Computed values

1. prereaction complex for the ligand exchange TaBr5(g) + AlI3(g) → TaBr4I(g) + AlBrI2(g), singlet state: ωB97M-V//ωB97X-D3(BJ) (remark: not checked against measurements) H(298 K) − ΣH(free reactants, 298 K) -48.2 kJ/mol
2. pre-reaction adduct of MoOF4 with Si(OOH)(OSiH3)3 on the gas-phase route to MoO(OOSi(OSiH3)3)F3 + HF, singlet; second reactant: a molecular model of a hydroperoxide; surface modeled: silica: ωB97M-V//ωB97X-D3(BJ) (remark: not checked against measurements) H(298 K) − ΣH(free reactants, 298 K) -76.8 kJ/mol
3. product complex of the gas-phase protolysis Ir(acac)(CO)2 + H2O2 → Ir(OOH)(CO)2 + Hacac, singlet; Hacac: acetylacetone (enol), acac: acetylacetonate: PW6B95-D3(BJ)//ωB97X-D3(BJ) (remark: not checked against measurements) H(298 K) − ΣH(free reactants, 298 K) 34.5 kJ/mol
4. prereaction complex for the ligand exchange Ga(CH3)3(g) + AlH(CH3)2(g) → GaH(CH3)2(g) + Al(CH3)3(g), singlet state: PBE0-D3(BJ)//ωB97X-D3(BJ) (remark: not checked against measurements) H(298 K) − ΣH(free reactants, 298 K) -67.7 kJ/mol